DFT results

| Formula | Symmetry | Case | Method | Ru Mössbauer isomer shift with respect to ruthenium metal [mm/s] | Signed quadrupole coupling constant (QCC) of Ru [mm/s] | Main component Vzz of the EFG tensor at Ru [×10²¹ V/m²] | Quadrupole asymmetry parameter for ruthenium |
|---|---|---|---|---|---|---|---|
| Zr2RuIn | P2/m | 99Ru Mössbauer spectrum | r²SCAN | 0.07 | 0.54 | 6.98 | 0.27 |
| Pt3Ru2 | R-3m | 99Ru Mössbauer spectrum | r²SCAN | -0.06 | 0.04 | 0.53 | 0.00 |